Calculated properties

Crystal & Space group & Case & Method & Remark & Surface energy σ [J m⁻²] \\
\hline
tetragonal Sn$_{5}$GaMg$_{4}$(1 1 0) surface & P4/mmm, #123 & 9.4 Å thin film & r2SCAN+D3(BJ)-ATM & - & 0.55 \\
hexagonal AlCu$_{2}$Ca(10$\bar{1}$0) surface & P6$_{3}$/mmc, #194 & 3.6 Å thin film & PET-OMAD-S (machine-learned potential) & - & 1.37 \\
C40 VSi2 & P6422 & (11-20) surface, 9.8 Å film & DFT (r2SCAN) & - & 2.32 \\
alpha-NdB$_{3}$O$_{6}$(0 1 0) surface & - & 8.0 Å thin film & DFT-PBEsol & doubtful: the cell's symmetry or starting geometry may have kept it from a lower structure & 1.94 \\
tetragonal WTa$_{5}$(1 0 1) surface & P4/mmm, #123 & 12.4 Å thin film & EAM (force field) & - & 2.48 \\
tetragonal Al$_{2}$Ag$_{5}$(1 1 0) surface & I4/mmm, #139 & 4.3 Å thin film & DFT (LDA) & doubtful: it includes the strain energy of another functional's geometry & 1.37 \\
cubic Rb3Bi & Fm-3m & (110) surface, 15.8 Å film & HISS+SOC & doubtful: it includes the strain energy of another functional's geometry & 0.20 \\
orthorhombic Mo$_{2}$WGe$_{6}$(0 1 0) surface & Immm, #71 & 8.2 Å thin film & DFT-PBEsol & - & 1.71 \\
tetragonal Nb$_{2}$TiSi$_{2}$(1 0 0) surface & P4/mbm, #127 & 10.0 Å thin film & DFT-PBEsol & - & 3.04 \\
tetragonal Sn$_{3}$Sb$_{2}$As(1 1 0) surface & I4/mmm, #139 & 12.0 Å thin film & HSE12 & doubtful: it includes the strain energy of another functional's geometry & 0.24 \\
double perovskite MnCoY$_{2}$O$_{6}$(0 1 0) surface & - & 11.1 Å thin film & DFT (r2SCAN) & doubtful & 1.51 \\
L21 InPd$_{2}$Zr(1 1 0) surface & - & 6.9 Å thin film & hybrid DFT (HSE06) & doubtful: it includes the strain energy of another functional's geometry & 1.43 \\
trigonal K$_{3}$Cl$_{2}$I(11$\bar{2}$0) surface & P$\bar{3}$m1, #164 & 4.6 Å thin film & MACE-MPA-0+D3(BJ) (machine-learned potential) & - & 0.36 \\
Ti3Rh2Pd & P4/mmm & (110) surface, 6.1 Å film & DFT (r2SCAN) & - & 1.89 \\
Cd2HgS3 & Cmc21 & (010) surface, 10.8 Å film & vdW-DF2 & doubtful: it includes the strain energy of another functional's geometry & 0.40 \\
FrMnBr3 & P63/mmc & (10-10) surface, 13.2 Å film & DFT (r2SCAN) & not the ground state & 0.11 \\